| compound | system | method | remark | result |
|---|---|---|---|---|
| amorphous In-Zn oxide (In:Zn = 1:5) | O atom (bonded to 2 In and 2 Zn; 2.80 Å from the defect) at an O vacancy holding two H (charge +2; as one H on metal and a hydroxyl; the missing O was bonded to 2 In and 2 Zn; nearest metals Zn at 1.9 Å, Zn at 1.9 Å, In at 2.6 Å, In at 2.9 Å and Zn at 3.3 Å) | r²SCAN | not checked against measurements; a learned potential made the glass; without the cell's charged background, about 0.2 eV higher per unit of positive charge; with the core hole its sign may differ | O 1s XPS binding energy shift (initial-state approximation) referenced to the mean of all O sites in the defect-free film 0.34 eV; initial-state O 1s core-level binding energy shift relative to the same atom in the defect-free structure 0.38 eV |
| OH-terminated m-HfO2(-111) (terminal OH: 2.3 nm⁻², bridging OH: 2.3 nm⁻²) | C atom (bonded to 3 H and C; one of 2 alike) of intact adsorbed SiH3(NEt2), coverage 0.76 per nm² | PBEsol ΔSCF on r²SCAN+rVV10 geometries | not checked against measurements | core-level C 1s binding-energy shift (relative to C bonded to 3 H and C in gaseous SiH3(NEt2)) -0.99 eV |